First-principles data

Q: What does PBE give for the (10-10) AuPdSn2 surface (P-3m1) (14.6 Å thick film)?
A: The mean NN distance is 2.756 Å, the slab thickness between the outermost nuclei is 13.12 Å and the shortest interatomic contact is 2.727 Å.

Task: estimate the LAK result for MoN3TaW (Pmn21).
Answer: electronic DOS in a window of about ±0.4 eV centered on the Fermi energy 0.435 states/eV per atom

Task: estimate the r²SCAN result for the (010) surface of HfWO4 (Cmmm) (6.9 Å film).
Answer: mean NN distance 1.956 Å, slab thickness between the outermost nuclei 6.213 Å and shortest interatomic contact 1.869 Å

Q: What does WC give for HfTiN2 (P4/mmm)?
A: The electronic DOS in a window of about ±0.4 eV centered on the Fermi energy is 0.408 states/eV per atom.

Q: What does LDA give for a neutral S interstitial in Mg3ZnS2Te2 (Cmm2) (32-atom cell, from the pure elements) (remark: doubtful: it includes the strain energy of another functional's geometry)?
A: The E_form is 0.0 eV.

Task: estimate the LDA result for the (001) surface of SnGeO4 (P21/c) (7.6 Å film).
Answer: electron affinity 6.6 eV

Task: estimate the PBE result for AlBiFe2O6 (R3).
Answer: highest spin moment of any atom 3.720 μB

Q: What does PBE give for the (010) CoNiSi2 surface (Pmc21) (17.5 Å thick film)?
A: The work function φ is 4.2 eV.